Computed values

## La2SnO2 [I4/mmm]
DFT-r2SCAN results
plasma energy (minimum over polarisation directions): 0.55 eV
intermediate-to-maximum principal plasma frequency ratio: 1
solar absorptance of a flat surface: 51 %
daylight transmittance at a film thickness of 10 nm: 90 %
localized surface plasmon resonance quality factor −ε1/ε2 at 633 nm: 0.00
R(633 nm): 36 %